orthorhombic BiF3 (Imm2) by r2SCAN+rVV10 shifted to the HSE06 gap → onset of direct absorption at 1 per μm 7.05 eV, computed onset above band gap 0.47 eV, onset of direct absorption at 10 per μm 7.10 eV, direct absorption at 589 nm 0.00 per μm, efficiency of an ideal solar cell 0.5 μm thick by direct absorption 0.0 %
triclinic Ag3(AsF6)F6 (P-1) by DFT-r2SCAN → bulk over shear modulus 2.07, longitudinal sound speed 2.80 km/s, transverse sound speed 1.52 km/s, mean sound speed 1.69 km/s, Debye temperature 208 K, minimum lattice thermal conductivity 0.56 W/(m K)
K2AgMgBr5 (Cmc21) by DFT-HSE06 → computed least direct gap 4.14 eV, computed band gap with spin-orbit coupling 4.11 eV
tetragonal TiNb3Ru4 (P4/mmm) by DFT-r2SCAN → volume 15.5 Å³/atom
YF3 (P-3c1) by DFT-r2SCAN → electrons per atom (filled shells, Y 4d) 0.9, band centre from the valence band top (filled shells, Y 4d) -2.62 eV, electrons per atom (filled shells, F 2p) 5.6, band centre from the valence band top (filled shells, F 2p) -1.72 eV
orthorhombic C6ON2S4F (Cmc2_1) by r2SCAN+rVV10 → log moment slope with log volume 5.27, hydrostatic bulk modulus 18.7 GPa
hexagonal ThZn2 (P6/mmm) by DFT-r2SCAN → permittivity at 633 nm (ε1) -13, permittivity at 633 nm (ε2) 33
CaMnF6 (C2/m) by r2SCAN+U → density 2.86 g/cm³; vs observed: CaMnF6 (LiSbF6 type, R-3): density 3.07 g/cm³ (powder, X-ray density)
orthorhombic Sr11P10 (Immm) by r2SCAN+rVV10 → nearest neighbours (P–P) 2.16 Å, nearest neighbours (Sr–P) 2.86 Å
monoclinic MoAl3 (C2/m) by DFT-r2SCAN → mean Bader basin volume (Mo) 27.1 Å³, mean Bader basin volume (Al) 10.9 Å³
rhombohedral YRu2RhGa4 (R-3m) by DFT-r2SCAN → resistivity times mean free path along worst axis 51.9 ×10⁻¹⁶ Ω m²
alpha-Ca2P2O7 by DFT-r2SCAN → formation energy -3.00 eV/atom; vs observed: formation enthalpy -3336.7 kJ/mol (α, 298 K)
URuS3 (Pnma) by DFT-r2SCAN → mean electron effective mass 5.30 m_e
Y6SiSe2S3 (C2/m) by DFT-r2SCAN → absorption of a small sphere in water (400 to 700 nm) 23 μm²/μm³, absorption of a small sphere in water (700 to 1350 nm) 22 μm²/μm³
tetragonal EuBiV2O8 (I-4m2) by DFT-r2SCAN → mean electron effective mass 44.00 m_e
monoclinic Tl3PaPu2S6 (C2/m) by DFT-HSE06 → computed band gap 0.85 eV